HSE06 ΔSCF on r2SCAN+rVV10 geometries predicts that a C atom (in C8H19N2OW; bonded to 3 H and C; one of 6 alike) of the adsorbed product of the step O-W(NtBu)2(NMe2)* + H2O → O-W(NtBu)2(OH)* + HNMe2 (earlier: W(NtBu)2(NMe2)2 binds at O-H and loses NMe2 as HNMe2) on OH-terminated m-HfO2(-111) (terminal OH: 2.3 nm⁻², bridging OH: 2.3 nm⁻²) (adsorbed at an areal density of 0.76/nm²) (remark: its lab check passed, but had no case like this; the product may have lower forms) has a C 1s binding energy (referenced to the vacuum level of the adsorbate-free surface, calibrated to one measured line) of 289.85 eV.